Simulation summary

LDA predicts that Cd₃ZnTe₂S₂ (Cmm2) has an E_f of -0.5 eV per atom.